Computed values

We ran r2SCAN meta-GGA on Be2SiO4 (I-42d) (temperature: 300) and found that its lattice thermal conductivity along c at 300 K by the Boltzmann equation in r2SCAN is 84.59 W/(m K) and its ratio of the lattice thermal conductivity to the linear expansion at 300 K in r2SCAN is 22.44 MW/m.
We ran r2SCAN meta-GGA on TiGe₃O₈ (Pmmm) (temperature: 300) and found that its lattice thermal conductivity along c at 300 K by the Boltzmann equation in r2SCAN is 38.54 W/(m K).
When CsY₂Ag₃Te₅ (Cmcm) (temperature: 300) is calculated with r2SCAN meta-GGA, the lattice thermal conductivity along c at 300 K by the Boltzmann equation in r2SCAN is 0.62 W/(m K).
We ran r2SCAN meta-GGA on Ga5Al3O12 (P1) (temperature: 300) and found that its lattice thermal conductivity along c at 300 K by the Boltzmann equation in r2SCAN is 16.37 W/(m K).
Experiment gives CdTe (F-43m) a thermal conductivity of 6.3 W/(m K) (cubic, 300 K). We ran r2SCAN+rVV10 on zinc-blende CdTe (F4̄3m) (temperature: 300) and found that its lattice thermal conductivity along c at 300 K by the Boltzmann equation in r2SCAN is 5.60 W/(m K).
We ran r2SCAN meta-GGA on Be₂GeO₄ (Pc) (temperature: 300) and found that its lattice thermal conductivity along c at 300 K by the Boltzmann equation in r2SCAN is 58.87 W/(m K) and its rise in the lattice thermal conductivity in r2SCAN at 300 K with one isotope of each element is 7.2 %.
When CdSbAs (I212121) (temperature: 300) is calculated with r2SCAN+rVV10, the lattice thermal conductivity along c at 300 K by the Boltzmann equation in r2SCAN is 3.44 W/(m K).
When Te₅S (C2) (temperature: 300) is calculated with r2SCAN+rVV10, the lattice thermal conductivity along c at 300 K by the Boltzmann equation in r2SCAN is 2.01 W/(m K).
We ran r2SCAN meta-GGA on LaBeB3O7 (Pc) (temperature: 300) and found that its lattice thermal conductivity along c at 300 K by the Boltzmann equation in r2SCAN is 9.88 W/(m K) and its ratio of the lattice thermal conductivity to the linear expansion at 300 K in r2SCAN is 1.35 MW/m.
We ran r2SCAN meta-GGA on GaO (Pnnm) (temperature: 300) and found that its lattice thermal conductivity along c at 300 K by the Boltzmann equation in r2SCAN is 29.48 W/(m K).
We ran r2SCAN meta-GGA on BeSiO₃ (Aem2) (temperature: 300) and found that its lattice thermal conductivity along c at 300 K by the Boltzmann equation in r2SCAN is 43.58 W/(m K).
When Au₄SiSe₄ (I4̄2m) (temperature: 300) is calculated with r2SCAN+rVV10, the lattice thermal conductivity along c at 300 K by the Boltzmann equation in r2SCAN is 0.76 W/(m K).
In experiments on ZrSiO4 (I41/amd), the thermal conductivity is 4.05 W/(m K) (zircon, single crystal, along c, 311 K, natural mineral, high vacuum apparatus). When zircon (ZrSiO₄) (temperature: 300) is calculated with r2SCAN meta-GGA, the lattice thermal conductivity along c at 300 K by the Boltzmann equation in r2SCAN is 23.72 W/(m K) and the ratio of the lattice thermal conductivity to the linear expansion at 300 K in r2SCAN is 7.39 MW/m.
We ran r2SCAN meta-GGA on BeB₇As₇Te (Pmm2) (temperature: 300) and found that its lattice thermal conductivity along c at 300 K by the Boltzmann equation in r2SCAN is 53.47 W/(m K) and its rise in the lattice thermal conductivity in r2SCAN at 300 K with one isotope of each element is 15.4 %.
We ran r2SCAN meta-GGA on CaMg₂H₆ (P3̄1m) (temperature: 300) and found that its lattice thermal conductivity along c at 300 K by the Boltzmann equation in r2SCAN is 8.58 W/(m K) and its rise in the lattice thermal conductivity in r2SCAN at 300 K with one isotope of each element is 2.8 %.
We ran r2SCAN meta-GGA on CaSiTeO6 (P312) (temperature: 300) and found that its lattice thermal conductivity along c at 300 K by the Boltzmann equation in r2SCAN is 6.02 W/(m K).
We ran r2SCAN meta-GGA on Ag₂CuTaTe₄ (P4̄2m) (temperature: 300) and found that its lattice thermal conductivity along c at 300 K by the Boltzmann equation in r2SCAN is 3.19 W/(m K).
We ran r2SCAN meta-GGA on Cu₄TiSe₄ (P4̄3m) (temperature: 300) and found that its lattice thermal conductivity along c at 300 K by the Boltzmann equation in r2SCAN is 3.30 W/(m K).
We ran r2SCAN meta-GGA on LuScH₂O₂ (P4̄m2) (temperature: 300, grain: 20) and found that its lattice thermal conductivity along c at 300 K by the Boltzmann equation in r2SCAN is 11.17 W/(m K).
We ran r2SCAN+rVV10 on Al₉Sb₅Te₆ (Pmm2) (temperature: 300) and found that its lattice thermal conductivity along c at 300 K by the Boltzmann equation in r2SCAN is 2.17 W/(m K).
When Be₅Te₄Se (Imm2) (temperature: 300) is calculated with r2SCAN+rVV10, the lattice thermal conductivity along c at 300 K by the Boltzmann equation in r2SCAN is 38.11 W/(m K).
We ran r2SCAN+rVV10 on Ga₂TeS₄ (I4/m) (temperature: 300) and found that its lattice thermal conductivity along c at 300 K by the Boltzmann equation in r2SCAN is 8.22 W/(m K).
When TiSn₂O₆ (P4₂/mnm) (temperature: 300) is calculated with r2SCAN meta-GGA, the lattice thermal conductivity along c at 300 K by the Boltzmann equation in r2SCAN is 21.16 W/(m K).
We ran r2SCAN meta-GGA on NaZn₂ScO₄ (R3̄m) (temperature: 300) and found that its lattice thermal conductivity along c at 300 K by the Boltzmann equation in r2SCAN is 6.84 W/(m K).